RPBE run on 4-atom Rh cluster on the TiN(111) surface terminated with a monolayer of O substituting for the next N layer, most stable structure located, not reacted with the substrate (remark: the same calculation in r2SCAN+rVV10 missed its lab check; rests on an intact structure that is metastable against reacting with the surface; an idealized termination) finished: binding energy per atom against isolated adatoms (positive if bound) = 1.11 eV, energy to detach one atom as an isolated adatom = 2.43 eV, energy per atom relative to the bulk metal = 2.27 eV, binding energy per atom against free atoms (positive if bound) = 2.71 eV, energy to split into adsorbed clusters of 2 and 2 atoms = 3.51 eV